{"compound": "monoclinic NaGaSb4", "space_group": "C2, #5", "method": "r²SCAN+rVV10", "magnetic moment per atom [μ_B/atom]": 0.00}